Calculated properties

Within ωB97X-D3(BJ), the transition state of the gas-phase reaction CoCp2 + Si(OH)4 → Co(OSi(OH)3)Cp + CpH (doublet path; second reactant: a molecular model of a silanol, in a model with no Si-H; surface modeled: silica) is found to have a H-C distance (forming bond) of 1.33 Å and a MBO of the forming H–C bond of 0.53. the transition state of the gas-phase reaction Ru(C2H5)Cp(CO)2 + C6H5OH → Ru(OC6H5)(C2H5)(CO)2 + CpH (singlet path; second reactant: a molecular model of a phenolic hydroxyl; surface modeled: an oxidised carbon mask, or a resist) was studied in ωB97X-D3(BJ), where its H-C distance (forming bond) equals 1.30 Å and its MBO of the forming H–C bond equals 0.57. an intermediate in the addition MoO₂I₂(g) + HCHO(g) → Mo(HCOO)(OH)I₂(g) (singlet, whose only reacting bonds are the old H-C and the new C-O) was studied in ωB97X-D3(BJ), where its d(H–C) for the bond broken by the reaction equals 1.10 Å, its H-C Mayer bond order (bond broken by the reaction) equals 0.93, its H-O bond distance (bond that forms during the reaction) equals 3.96 Å, its Mayer bond index of the H-O bond that the reaction creates equals 0.00, its C-O bond distance (bond that forms during the reaction) equals 1.42 Å and its Mayer bond index of the C-O bond that the reaction creates equals 0.85. Within ωB97X-D3(BJ), the reactant-complex minimum on the gas-phase potential energy surface for Al(CH₃)₃ + SiH(OSiH₃)₃ → Al(Si(OSiH₃)₃)(CH₃)₂ + CH₄ (singlet; second reactant: a molecular model of a hydride; surface modeled: silica) is found to have a H-C bond distance (bond that forms during the reaction) of 2.94 Å and a Mayer bond index of the H-C bond that the reaction creates of 0.00.